First-principles data

Formula; Space group; System; Method; Remark; Ionisation energy [eV]
SnGeSeTe; Pmc2₁; atomically thin sheet, 4-layer-thick film; LDA; doubtful; 4.59
Sb₂SSeTe; R3m; atomically thin sheet, 1-layer slab; PBE+D2; doubtful; 5.85
ZnMgO₂ (11-20); P3m1; 4.9 Å slab; WC; -; 5.39
stannous selenide; -; atomically thin sheet; HSE06; -; 4.41
indium mononitride (11-20); -; 5.2 Å slab; LDA; -; 5.49
boron nitride; P-6m2; atomically thin sheet, 2-layer-thick film; rev-vdW-DF2; doubtful; 6.04
Ge₃STe₂ (010); Cm; 4.0 Å slab; PBEsol; -; 4.67
MoWO₆; Pmc2₁; atomically thin sheet, 1-layer slab; LAK; doubtful; 9.20
Sn2Pt2S3Se5; Pm; sheet, 2 layers; rev-vdW-DF2; doubtful; 5.70
CdHgSTe (11-20); P3m1; 4.4 Å slab; PBEsol; -; 5.59
disilicon dinitride oxide (010); Cmc2₁; 11.0 Å slab; PBE0@PBE; -; 7.92
Zn4S3Se; Cm; (010) surface, 5.8 Å film; PBE0@PBE; -; 7.27
InAlN2; P3m1; (11-20) surface, 9.8 Å film; PBEsol+D3; -; 5.28
zirconium disulphide; -; atomically thin sheet, biaxial strain ε∥ = +1%; r2SCAN; -; 6.86
SiGe; R-3m; (0001) surface, 6.4 Å film, hydrogen-capped; PBEsol; -; 4.74
Ge₄TeSe₃; -; atomically thin sheet; PBEsol; doubtful; 4.33